DFT results

Calculations on Ru$_4$BeSn$_7$ [Imma] (far configuration) with r2SCAN yield a minimum Be–Be separation of 4.419 Å.